formula, space group, theory, remark, result
MgZnTh2N4, Pmm2, PET-OMat-S+D3(BJ) (machine-learned potential), -, formation enthalpy -1.18 eV/atom
Ti-Cu compound TiCu2, P6/mmm, HSE06, doubtful: it includes the strain energy of another functional's geometry, formation enthalpy -0.03 eV/atom
La-In-Ga-Al compound La2InGa3Al4, Amm2, MACE-MPA-0 (machine-learned potential), without LO-TO splitting, highest Γ-point phonon frequency 292 cm-1
Ga4AlP4Sb, Imm2, MACE-MPA-0 (machine-learned potential), -, θD from elastic constants 363.9 K